Computed values

| formula | space group | system | method | remark | result |
|---|---|---|---|---|---|
| HgAsP | C2 | -3.6% uniaxial strain along [010] | PBEsol | - | density of states within about 0.2 eV of the Fermi level 0.210 states/eV per atom; uniaxial stress, positive in tension -1.264 GPa |
| XeC2O4F2 | C2/m, no. 12 | external pressure of 1.5 GPa | rVV10 | - | electron effective mass 2.05 electron masses |
| ZrRuCoGa | F-43m, no. 216 | - | r2SCAN | - | Poisson's ratio (Hill average) 0.289; longitudinal speed of sound in a polycrystal 5.962 km/s; transverse speed of sound in a polycrystal 3.248 km/s; elastic Debye temperature 442.3 K |
| Sr2BiNbO6 | C2/m | - | PBEsol | - | formation energy -2.58 eV per atom |
| Al7P6Sb | Cm, no. 8 | - | PET-OMAD-S (machine-learned potential) | - | lowest optical phonon at the zone centre (negative if imaginary) 64.76 cm⁻¹ |
| NbPt2Se4STe | Cm | - | BLYP | - | calculated band gap 0.00 eV |
| SrPdCuAsSb | P4/nmm | - | vdW-DF | doubtful | density of states within about 0.2 eV of the Fermi level 0.396 states/eV per atom |
| Pb4MgS2Se3 | R-3m, no. 166 | - | HSE06 | - | calculated smallest direct gap 0.920 eV |
| Sn3SeTe2 | P-3m1, no. 164 | ε = +1% along [0001], all other strain components zero | r2SCAN | - | mean distance to the nearest neighbour 3.115 Å; shortest distance from Se to its first shell of neighbours 3.049 Å; longest distance from Se to its first shell of neighbours 3.049 Å |
| CdOsBr6 | R-3 | - | LAK | doubtful: it includes the strain energy of another functional's geometry | formation energy -0.65 eV per atom |
| Pd2Au3CoIn3 | P-62m | at 5 GPa | PET-OMat-S (machine-learned potential) | - | volume 17.2 Å³ per atom |
| Y2ScAlN4 | C2/m, no. 12 | - | PET-OMat-S+D3(BJ) (machine-learned potential) | - | volume 12.1 Å³ per atom |
| MgBe3Se4 | P-43m, no. 215 | - | mBEEF | - | formation energy -0.95 eV per atom |
| AlBNP | C2/m | at 5 GPa | revM06 | - | calculated band gap 3.54 eV |
| BaRh2O6 | P-31m, no. 162 | - | SevenNet-0 (machine-learned potential) | without LO-TO splitting | highest zone-center phonon 536 cm⁻¹ |
| HfZr3S3Se5 | Cm, no. 8 | +4.5% [010]/[100] shear strain | HSE06+D3 | - | mean distance to the nearest neighbour 2.595 Å; shortest distance from S to its first shell of neighbours 2.536 Å; longest distance from S to its first shell of neighbours 2.573 Å |